{"compound": "K2BeVSe4", "space_group": "Fddd", "method": "r2SCAN+rVV10", "resistivity–mean free path product along the worst axis [×10⁻¹⁶ Ω m²]": 660, "charge-current spin polarization Pj [%]": 100}
{"compound": "CuMnAsS₄", "space_group": "Imma", "method": "r2SCAN", "resistivity–mean free path product along the worst axis [×10⁻¹⁶ Ω m²]": 45.3, "charge-current spin polarization Pj [%]": 93}
{"compound": "Y₆Si₂TeS₃", "space_group": "C2/m", "method": "r2SCAN", "resistivity–mean free path product along the worst axis [×10⁻¹⁶ Ω m²]": 40.2}
{"compound": "Y₂Pt₄Zn₃", "space_group": "Cmce", "method": "r2SCAN", "resistivity–mean free path product along the worst axis [×10⁻¹⁶ Ω m²]": 36.0}
{"compound": "Ti₅ZnBi₃", "space_group": "P6₃/mcm", "method": "r2SCAN", "resistivity–mean free path product along the worst axis [×10⁻¹⁶ Ω m²]": 30.3}
{"compound": "Ti₂MnSi₂", "space_group": "P4/mbm", "method": "r2SCAN", "resistivity–mean free path product along the worst axis [×10⁻¹⁶ Ω m²]": 18.0, "charge-current spin polarization Pj [%]": 15}
{"compound": "DyRh₂Si₂", "space_group": "I4/mmm", "method": "r2SCAN", "resistivity–mean free path product along the worst axis [×10⁻¹⁶ Ω m²]": 19.1}
{"compound": "ZrMo", "space_group": "Imma", "method": "r2SCAN", "resistivity–mean free path product along the worst axis [×10⁻¹⁶ Ω m²]": 13.3}
{"compound": "Y2CrC2", "space_group": "C2/m", "method": "r2SCAN", "resistivity–mean free path product along the worst axis [×10⁻¹⁶ Ω m²]": 56.2}
{"compound": "MgRuGa₂", "space_group": "Cmcm", "method": "r2SCAN", "resistivity–mean free path product along the worst axis [×10⁻¹⁶ Ω m²]": 47.5}
{"compound": "Ca2Pd2Zn15", "space_group": "R-3m", "method": "r2SCAN", "resistivity–mean free path product along the worst axis [×10⁻¹⁶ Ω m²]": 22.0}
{"compound": "Ba₈Rh₂N", "space_group": "C2/m", "method": "r2SCAN+rVV10", "resistivity–mean free path product along the worst axis [×10⁻¹⁶ Ω m²]": 76.9, "charge-current spin polarization Pj [%]": -10}
{"compound": "MgIr4B4", "space_group": "P42/n", "method": "r2SCAN", "resistivity–mean free path product along the worst axis [×10⁻¹⁶ Ω m²]": 36.6}
{"compound": "La₆Zn₅Ge", "space_group": "Cmmm", "method": "r2SCAN", "resistivity–mean free path product along the worst axis [×10⁻¹⁶ Ω m²]": 27.4}
{"compound": "Pt₂InSn", "space_group": "Pmmn", "method": "r2SCAN", "resistivity–mean free path product along the worst axis [×10⁻¹⁶ Ω m²]": 16.7}
{"compound": "FeCoRh₂", "space_group": "P4/mmm", "method": "r2SCAN", "resistivity–mean free path product along the worst axis [×10⁻¹⁶ Ω m²]": 10.5, "charge-current spin polarization Pj [%]": 35}
{"compound": "TiMo2", "space_group": "I4/mmm", "method": "r2SCAN", "resistivity–mean free path product along the worst axis [×10⁻¹⁶ Ω m²]": 15.7}
{"compound": "La₃Pd₅Ge", "space_group": "Imma", "method": "r2SCAN", "resistivity–mean free path product along the worst axis [×10⁻¹⁶ Ω m²]": 38.6}
{"compound": "Mg2Pd5Pt", "space_group": "Pbam", "method": "r2SCAN", "resistivity–mean free path product along the worst axis [×10⁻¹⁶ Ω m²]": 10.7}
{"compound": "ThSiTe", "space_group": "I4/mmm", "method": "r2SCAN+rVV10", "resistivity–mean free path product along the worst axis [×10⁻¹⁶ Ω m²]": 120}
{"compound": "Ca₃GaAl₃", "space_group": "C2/m", "method": "r2SCAN", "resistivity–mean free path product along the worst axis [×10⁻¹⁶ Ω m²]": 38.0}
{"compound": "CrRhPt", "space_group": "C2/m", "method": "r2SCAN", "resistivity–mean free path product along the worst axis [×10⁻¹⁶ Ω m²]": 18.4}
{"compound": "Ba2MgPt2In3", "space_group": "Cm", "method": "r2SCAN", "resistivity–mean free path product along the worst axis [×10⁻¹⁶ Ω m²]": 35.2}
{"compound": "ScTi₂Cu₄", "space_group": "I4/mmm", "method": "r2SCAN", "resistivity–mean free path product along the worst axis [×10⁻¹⁶ Ω m²]": 24.0}
{"compound": "Cu₆FeTiSe₈", "space_group": "P-42m", "method": "r2SCAN", "resistivity–mean free path product along the worst axis [×10⁻¹⁶ Ω m²]": 78.8, "charge-current spin polarization Pj [%]": 55}
{"compound": "BaSr₃Zn₃", "space_group": "R-3m", "method": "r2SCAN", "resistivity–mean free path product along the worst axis [×10⁻¹⁶ Ω m²]": 44.7, "charge-current spin polarization Pj [%]": 27}
{"compound": "SrRh₂Zn₂", "space_group": "I4/mmm", "method": "r2SCAN", "resistivity–mean free path product along the worst axis [×10⁻¹⁶ Ω m²]": 19.9}
{"compound": "SrNiAl₄", "space_group": "Pmma", "method": "r2SCAN", "resistivity–mean free path product along the worst axis [×10⁻¹⁶ Ω m²]": 31.0}
{"compound": "TiPt₁₂In₃", "space_group": "P4/mmm", "method": "r2SCAN", "resistivity–mean free path product along the worst axis [×10⁻¹⁶ Ω m²]": 19.9}
{"compound": "Sr₂In₇Si", "space_group": "P-4m2", "method": "r2SCAN", "resistivity–mean free path product along the worst axis [×10⁻¹⁶ Ω m²]": 143}
{"compound": "Sr₂Cu₄GaSi₃", "space_group": "P-4m2", "method": "r2SCAN", "resistivity–mean free path product along the worst axis [×10⁻¹⁶ Ω m²]": 16.6}
{"compound": "Ca₅Zn₂", "space_group": "C2/c", "method": "r2SCAN", "resistivity–mean free path product along the worst axis [×10⁻¹⁶ Ω m²]": 29.1, "charge-current spin polarization Pj [%]": -11}